Computed values

| Crystal | Symmetry | System | Functional | Remark | Result |
|---|---|---|---|---|---|
| reaction TaNI* + H* → TaN* + HI* on N-terminated ε-TaN(10-11) | - | - | optB88-vdW//rev-vdW-DF2 | the same calculation in rev-vdW-DF2 missed its lab check; only an estimate, as no saddle converged | activation barrier from the separately adsorbed reactants 2.72 eV |
| amorphous InGaZnO4 generated with a cooling rate of 270 K/ps | - | O atom (bonded to 1 Ga and 2 Zn at 1.84 to 1.92 Å), defect-free, quenched sample 2 | r²SCAN | such values missed their lab check; a learned potential made the glass | quadrupole coupling C_Q of ¹⁷O 4.93 MHz; field-gradient asymmetry η 0.69 |
| SiC | P63mc, hexagonal | 4H polytype, in uniaxial strain normal to (10-10), lateral lattice held | RPBE | - | true tensile stress (at 1.2% tensile strain) 5.56 GPa; true tensile stress (at 3% tensile strain) 13.4 GPa; true tensile stress (at 6% tensile strain) 24.9 GPa; true tensile stress (at 9% tensile strain) 34.3 GPa; true tensile stress (at 12% tensile strain) 41.6 GPa; true tensile stress (at 15% tensile strain) 45.9 GPa |
| non-crystalline In–Ga–Zn oxide with [In]:[Ga]:[Zn] = 1:3:2 | - | Ga atom (bonded to 5 O; 3.36 Å from the defect) at interstitial H (charge -1; as H on metal; nearest metals In at 1.8 Å, Ga at 2.7 Å, Ga at 2.7 Å, Zn at 2.8 Å and Zn at 2.9 Å) | r²SCAN | such values missed their lab check; a learned potential made the glass; usually not the lowest form at this charge | quadrupole coupling C_Q of ⁷¹Ga 7.3 MHz; field-gradient asymmetry η 0.48 |
| the reaction CH2C(C)C(CH3)CO* + O* → CHC(C)C(CH3)CO* + OH* on Ru(10-15) | - | - | r²SCAN+rVV10//rev-vdW-DF2 | the same calculation in rev-vdW-DF2 missed its lab check; the barrier may be far too high, as the path may not begin at the reactant's lowest pose | activation barrier from the separately adsorbed reactants 2.54 eV |
| bare (110) face of molybdenum | - | reaction RuCp2 → C10H9Ru* + H* (by C-H scission; RuCp2 = bis(cyclopentadienyl)ruthenium), 1.12 nm² cell | RPBE//r²SCAN+rVV10 | r2SCAN+rVV10 missed its lab check on barriers; crowded by its periodic images; the adsorbed molecule has a nearly broken bond | activation barrier (from the adsorbed state) 0.64 eV |
| amorphous SiO2 | - | reaction Si-O + CH3OH → Si-OCH3 + H-O of one molecule with one Si-O bond, at one 1.62 Å bond picked for a low product, with the attacked Si bonded to 4 O, and the leaving O to 2 Si at an angle of 143° to the bond | r²SCAN+rVV10 | this method missed its lab check on reaction energies; a learned potential made the glass | free energy of reaction (each gas at 1 bar, 25 °C) -0.47 eV; free energy of reaction (each gas at 1 bar, 400 °C) 0.15 eV; free energy of reaction (each gas at 1 bar, 900 °C) 0.92 eV |
| O vacancy near an interface of the HfO2/SiO2/Si(110) stack | - | 2.2 Å into the amorphous SiO2 from interface 2, the first interface of SiO2 with HfO2, at a site bonded to 1 Hf + 1 Si | r²SCAN | one site in one model; the same calculation in HSE06 missed its lab check | effective correlation energy U (charge +1) 0.42 eV |